LC-ωPBE predicts that vanadium lead iodide (VPb2I6) (C2/m, monoclinic) (fixed VSn2I6 cell) has a magnetization M of 0.33 μ_B/atom.
WC gives MnRuZn4 intermetallic (P4/mmm, tetragonal) a magnetization M of 0.45 μ_B/atom.
optPBE-vdW predicts that CoCu2In2 intermetallic (P3m1, trigonal) has a magnetization M of 0.14 μ_B/atom.
DFT (PBEsol) gives Cu3Au-type Ni3In (+1.2% axial strain in the [001] direction) a magnetization M of 0.17 μ_B/atom.
rev-vdW-DF2 gives cobalt gallium germanide (Co2GaGe) (Fm-3m, cubic) ((001) in-plane biaxial strain of +3%) a magnetization M of 0.30 μ_B/atom.
PBEsol+SOC gives CoNi2Al intermetallic (R-3m, rhombohedral) a magnetization M of 0.55 μ_B/atom.
r2SCAN meta-GGA gives Pd2Fe7 (P-31m) a magnetization M of 2.36 μ_B/atom.
r2SCAN meta-GGA gives FePd2Cu intermetallic (P4/mmm, tetragonal) (-0.75% axial strain in the [001] direction) a magnetization M of 0.94 μ_B/atom.